Computed values

Calculations on a Xe atom (bonded to Hf of the surface) of reacted XeF2 (split into Xe (on Hf) and 2 × F (on Hf)) on pristine (-111) facet of m-HfO2 (surface coverage 0.76 nm⁻²) with HSE06 ΔSCF on r2SCAN+rVV10 geometries (remark: its lab check passed, but had no case like this; other products may be lower) yield a Xe 3d5/2 binding energy (referenced to the vacuum level of the adsorbate-free surface, calibrated to one measured line) of 675.79 eV.